First-principles data

HSE06 on r2SCAN geometries predicts that an In atom (bonded to 6 O; to 5 O without the defect; 3.98 Å from the defect) at an O vacancy holding two H (charge +2; as one H on metal and a hydroxyl; the missing O was bonded to 4 In; nearest metals In at 2.1 Å, In at 2.3 Å, In at 2.3 Å, In at 2.6 Å and Ga at 3.5 Å) in a-In–Ga–Zn–O with cation ratio In:Ga:Zn = 3:1:2 (remark: such values missed their lab check, which had only other elements; a learned potential made the glass) has a ¹¹⁵In quadrupolar coupling constant C_Q of 134 MHz.

r2SCAN+rVV10 predicts that the band of the antisymmetric Zr-O stretch of O bonded to Hf and two Zr (mixed with the skeletal bend at Hf bonded to three Cl and three O; one mode per cell) at the reacting site after the step O-H* + HfCl4 → O-HfCl3* + HCl on hydroxylated m-ZrO2(001) (7.5 μ-OH per nm²) (1.1 nm² cell) (remark: such values missed their lab check in r2SCAN+rVV10; the product may have lower forms; less sure, as it couples to atoms that were held) has an ω_harm of 565 cm⁻¹.

HSE06-D3(BJ)//r2SCAN+rVV10 with a CCSD(T) cluster correction predicts that the reaction SiH4(g) + H* → SiH3* + H2(g) (exchange with a surface group; the molecule's Si atom gives one of its own H atoms to the leaving group, and takes the surface's) at a surface Si atom on hydrogen-covered (11-20) surface of 4H-SiC (1.07 nm² cell) (remark: not checked against measurements; the saddle covers only part of the step) has an E(TS) − E(adsorbed reactants) of 2.59 eV, a transition state energy ETS referenced to the non-interacting reactants of 2.34 eV, an E(TS) − E(adsorbed products) of 2.19 eV and an overall barrier Eb (biggest climb from any state to a downstream state, up to and including desorption) of 2.59 eV.

HSE06 on r2SCAN+rVV10 geometries predicts that Al2SSe2 quintuple layer of α-In2Se3 type (Se-Al-S-Al-Se from the top) (relaxed from a polar start, fourfold metal below and sixfold above) (remark: not checked against measurements) has a calculated energy gap of 2.4 eV.

r2SCAN meta-GGA predicts that Hf-site W next to interstitial H in ordered Hf0.5Zr0.5O2 (Pc) (net spin 2 μB at charge +1 and 1 μB at charge 0, in a metastable form at charge +1) (remark: a lower electronic state was found; such energies were too low in their lab check) has a vertical photoionization energy for electron emission from charge state 0 of 4.40 eV.

binary-encounter-Bethe (BEB) theory on Hartree-Fock orbitals with an ωB97M-V threshold gives gaseous MnEt(CO)5 (name: pentacarbonyl(ethyl)manganese) (remark: not checked against measurements; its ionization threshold is unsure) a total EI cross section (10 eV) of 0.357 Å², a total EI cross section (12 eV) of 0.984 Å², a total EI cross section (15 eV) of 2.14 Å², a total EI cross section (20 eV) of 5.18 Å², a total EI cross section (30 eV) of 11.9 Å² and a total EI cross section (50 eV) of 18.6 Å².

r2SCAN meta-GGA gives polar o-HfO2 with 12.5% of the cations replaced by Sc and 3.12% of the O sites left vacant as compensation ((111) film at -2% biaxial strain, one quasi-random Hf28Sc4O62 cell, uniform polarization reversal through the tetragonal structure) (remark: not checked against measurements; includes an atom's hop to another site; the tetragonal structure is distorted) a ΔEsw (switching barrier) of 58.2 meV per formula unit, a ΔE between final and initial polarization states, E_final − E_initial, with dopants kept on their original sites of 17.3 meV per formula unit and a switched charge density along c divided by two (Ps) of 51.1 μC/cm2.

ωB97X-D3(BJ) predicts that the gas-phase protolysis Pt(MeCp)(CH3)3 + PH3 → Pt(MeCp)(CH3)2(PH2) + CH4 has a distance between the newly bonded Pt and P atoms in the first product of 2.30 Å, a first-product Mayer bond order for the newly created Pt–P bond of 0.96, a Pt Hirshfeld charge (first product) of 0.44 e, a new H–C bond length in the second product of 1.10 Å and a Mayer bond index for the H-C bond formed in the second product of 1.00.

harmonic transition-state theory on RPBE//rev-vdW-DF2 predicts that the decomposition of surface-bound CH3OH to surface-bound CH3O and H on Ru(0001) with 2.9 coadsorbed PF3 per nm² (1.02 nm² cell) (remark: any barrier to entering the layer is left out) has a log10 of the probability of reaction per impinging gas molecule at 300 °C, provided the layer does not block it of -9.5.

r2SCAN+rVV10 predicts that the band of the umbrella of CH3 bonded to Si (3 modes per cell) at the reacting site after the step S-H* + SiMe3(NMe2) → S-SiMe3* + HNMe2 on dimerized Ge(100)-(2×1) slab with one Ge–SH and one Ge–H bond per dimer (all Ge–SH on the same side of the row) (1.3 nm² cell) (remark: the product may have lower forms) has an intensity-weighted mean harmonic frequency of 1263 cm⁻¹ and a ν̃_harm with H replaced by ²H of 1005 cm⁻¹.

HSE06 on r2SCAN geometries predicts that Tl replacing Si at the 90° Lomer dislocation in Si (Fd-3m) (Burgers vector 1/2⟨110⟩, line along ⟨110⟩, glide plane (001), core structure: 5/7 ring, one defect per 15.4 Å of line) (remark: not checked against measurements; the crystal between the cell's cores is strongly sheared) has an equilibrium charge state q at the dislocation core for EF = E_VBM + Eg/2 of -1 e, a thermodynamically stable defect charge state in bulk, midgap Fermi level of -1 e and a 0/-1 charge-state transition energy in the bulk crystal, away from the dislocation, referenced to the bulk valence band edge of 0.20 eV.

rev-vdW-DF2 gives Ir(100) with adsorbed CH3CCH (remark: this method missed its lab check) an adsorption energy ΔE_ads (exothermic negative) of -3.70 eV and a formation energy (reference species: CH4(g), H2(g)) of 1.14 eV.